When Y_i in amorphous W4N (starting positions at the largest voids, after relaxation, mean over sites) is calculated with PBEsol on r²SCAN geometries (remark: the same calculation in r2SCAN missed its lab check; a learned potential made the glass; single hops understate the barrier to diffusion), the minimum single-hop barrier is 2.70 eV and the E_sol at the TS of the minimum-barrier hop (vs. bulk Y) is 2.91 eV.